Calculated properties

Pt4Co4Al in I4/mmm | SevenNet-0 (machine-learned potential) | elastic constant C44 72.35 GPa | Poisson's ratio (Hill average) 0.380 | longitudinal speed of sound in a polycrystal 4.365 km/s | transverse speed of sound in a polycrystal 1.918 km/s | elastic Debye temperature 271.3 K